Simulation summary

* BaAl2HfO6 in P4/mmm, #123: DFT (r2SCAN) lattice parameter a 3.735 angstrom, c lattice constant 7.439 angstrom, ρ 7.454 g cm⁻³, average nearest-neighbor distance 1.990 angstrom
* yttrium orthoniobate (YNbO4) in P2/c, #13: DFT-PBEsol lattice parameter a 5.090 angstrom, b 5.396 angstrom, c lattice constant 5.283 angstrom, ρ 5.659 g cm⁻³, average nearest-neighbor distance 1.966 angstrom, conventional unit-cell parameter β 96.10 degrees; vs measured: YNbO4 (C2/c): density 5.52 g/cm³
* WSSe, sheet: DFT-PBEsol lattice parameter a 3.207 angstrom, average nearest-neighbor distance 2.443 angstrom, separation of the outermost nuclei along the surface normal 3.243 angstrom
* high-temperature cubic Ni3Sn: DFT-PBE lattice parameter a 5.937 angstrom, ρ 9.355 g cm⁻³, average nearest-neighbor distance 2.571 angstrom; vs measured: a = 5.98 Å (Fe3Al type (D0_3))
* ordered Mo0.75W0.25Se2 in Imm2, #44: PBE+D3(BJ) lattice parameter a 3.279 angstrom, b 25.48 angstrom, c lattice constant 5.680 angstrom, ρ 7.723 g cm⁻³, average nearest-neighbor distance 2.529 angstrom
* TbGd2Pd in Pnma, #62: PBE+U lattice parameter a 7.145 angstrom, b 9.914 angstrom, c lattice constant 6.487 angstrom
* ordered Ge0.25Si0.75 in P3m1, #156, +1.2% (0001) biaxial strain: DFT-PBEsol lattice parameter a 3.908 angstrom, c lattice constant 6.353 angstrom, ρ 3.100 g cm⁻³, average nearest-neighbor distance 2.378 angstrom, minimum distance from Si to its nearest neighbors 2.366 angstrom, distance from silicon to the furthest atom in its first coordination sphere 2.415 angstrom
* Pb2GaSbO6 in P4/mmm, #123: DFT-PBEsol lattice parameter a 3.956 angstrom, c lattice constant 8.005 angstrom, ρ 9.303 g cm⁻³, average nearest-neighbor distance 2.109 angstrom